{"formula": "fcc Cu bicrystal with substitutional Si at its Σ5 (210)[001] symmetric tilt boundary", "case": "uniaxial tensile strain along the GB normal at 0 K with fixed transverse dimensions, one silicon atom per 0.14 nm² of GB, bicrystal of 30 sites, 3.6 Å wide at its narrowest, 12 Å between GBs, strain measured from the undoped bicrystal's length", "xc": "r²SCAN", "Cu–Cu distance across the most strained bond at the point of maximum stress [Å]": 3.65, "largest pore radius at the highest stress, measured to nuclear positions [Å]": 2.2, "largest lateral slip between neighbouring atoms at the highest stress [Å]": 0.5}